First-principles data

r²SCAN run on wolframite-type scandium orthotantalate, interstitial Li (remark: may include the filling of a band) finished: binding energy of an extra lithium atom to the host lattice = -0.36 eV, insertion voltage for a single Li atom = -0.36 V
r²SCAN run on Ba1 In2 in Imma, no. 74, interstitial Li finished: binding energy of an extra lithium atom to the host lattice = -0.89 eV, insertion voltage for a single Li atom = -0.89 V, lattice volume expansion due to a single lithium interstitial = 27.8 Å^3, change in total magnetization of the cell upon insertion of one Li atom = 0.00 μB